{"compound": "Lu2S3", "space_group": "R-3m", "method": "rev-vdW-DF2", "cell volume per atom [Å³/atom]": 25}
{"compound": "Ba2SnSb2", "space_group": "Immm", "method": "GGA-PBEsol", "cell volume per atom [Å³/atom]": 35}
{"compound": "TiPt3SiGe", "space_group": "P-6m2", "method": "GGA-PBEsol", "cell volume per atom [Å³/atom]": 15}
{"compound": "ZrWMo2S8", "space_group": "P-6m2", "method": "r2SCAN+D3(BJ)", "cell volume per atom [Å³/atom]": 19}